First-principles data

According to r²SCAN, the (110) surface of VOs (Pm-3m) has a surface energy of 2.88 J/m2. According to r²SCAN, the (310) monoclinic UB$_4$O$_8$ surface (C2/c) has a surface energy of 0.84 J/m2. According to r2SCAN+rVV10, the (001) tetragonal Hf$_4$AgHg surface (P4/mmm) has a surface energy of 1.77 J/m2. At the r2SCAN+rVV10 level, the (10-3) surface of Sb4Se3S3 (P21/m) shows a surface energy of 0.27 J/m2.